According to DFT (r2SCAN), orthorhombic NdCoSi2 (Cmcm, orthorhombic) has a ρ of 6.29 g cm⁻³, an E_hull (compound itself excluded from the hull) of -19 meV/atom and a DOS at E_F of 0.47 per eV per atom. At the the study of a defect (r2SCAN, against HSE06's band edges, with one trapped carrier's self-interaction removed) level, Ca on La's site in Ba3La4O9 (R3) shows a defect formation energy for a midgap Fermi level, minimized over the allowed atomic chemical potentials of -0.41 eV. According to hybrid DFT (HSE06), triclinic Na3GeO3(NH2) (P-1, triclinic) has a calculated direct gap E_g^dir of 4.98 eV. At the DFT (r2SCAN) level, triclinic BaCa(O2)2 (P-1, triclinic) shows a high-frequency dielectric constant of 3.32, a wavenumber of the lowest optical phonon at the Γ point of 61 cm⁻¹, a wavenumber of the highest vibrational mode at the Brillouin zone center with TO–LO splitting of 919 cm⁻¹ and an average polar-mode frequency ⟨ω⟩ of 145 cm⁻¹. At the DFT (r2SCAN) level, a hexagonal Sc3Pd2Hg3(10-10) slab (P-62m, hexagonal) shows a work function φ of 4.1 eV. At the DFT (r2SCAN) level, an orthorhombic CaPtCd2(112) slab (Cmcm, orthorhombic) shows a work function φ of 3.6 eV. At the DFT (r2SCAN) level, tetragonal Cu23Al8Cl (P4/mmm, tetragonal) (without spin polarization) shows a calculated E_gap of 0.0 eV. According to HSE06 with independent particles, at long wavelengths, monoclinic USb2O6 (C2/m, monoclinic) (wavelength: 589) has a static refractive index (HSE06, independent-particle approximation) of 2.15 and a long-wavelength birefringence in the independent-particle approximation with HSE06 bands of 0.118. At the r2SCAN+U+rVV10 level, a monoclinic La4SnO8(110) slab (C2/m, monoclinic) shows a surface energy γ of 0.6 J/m^2. According to G0W0@r2SCAN (with r2SCAN's spin-orbit coupling added), TlInS2-III (P63/mmc) has a calculated G0W0+SOC direct band gap of 2.12 eV and a calculated difference between the direct and fundamental band gaps (G0W0+SOC) of 1.11 eV. According to r2SCAN+rVV10, a β-disilver selenide(101) slab has an ionisation energy of 5.4 eV. At the r2SCAN+rVV10 level, trigonal Al2GeTe (P-3m1, trigonal) shows a mean atomic volume of 28 Å^3/atom. According to r2SCAN+U, triclinic Lu16Cu15MnO48 (P1, triclinic) (remark: the magnetic order is undecided) has a net spin moment of 0.1 μB/atom. According to r2SCAN+rVV10, the (010) surface of InSbSe (Pnma) (atoms: as cut) has an E_vac − E_VBM (semilocal DFT) of 4.98 eV and a χ (semilocal DFT) of 4.10 eV. At the DFT (r2SCAN) level, monoclinic CoNi2Bi2S2 (C2/m, monoclinic) shows a K_0 of 65 GPa. According to r2SCAN+rVV10, CdAlSbSe (Pca21) has a modulus of rigidity (G) of 22 GPa and a tensile modulus of 58 GPa.